Computed values

formula  space group  system  method  remark  E_form [eV]
InMg14Sn  P4/mmm, #123  neutral Mg monovacancy (site 1 of 5), relative to the pure elements, supercell of 32 atoms  DFT (PBEsol)  doubtful  0.76